Simulation summary

gas-phase reaction Pt(NH2)Cl(CO)2 + NH3 → Pt(NH2)2(CO)2 + HCl by ωB97X-D3(BJ) => Pt-N distance (new bond, first product) 2.00 angstrom, Mayer bond order of the new Pt-N bond in the first product 0.88, q_Pt (Hirshfeld, product 1) 0.35 e, length of the new hydrogen–chlorine bond in the second reaction product 1.28 angstrom, second-product Mayer bond order for the newly created H–Cl bond 0.99
gas-phase protolysis Pt(MeCp)(CH3)(NH2)2 + NH3 → Pt(MeCp)(NH2)3 + CH4 by ωB97X-D3(BJ) (remark: a ground state's spin is unsure) => Pt-N distance (new bond, first product) 2.01 angstrom, Mayer bond order of the new Pt-N bond in the first product 0.87, q_Pt (Hirshfeld, product 1) 0.58 e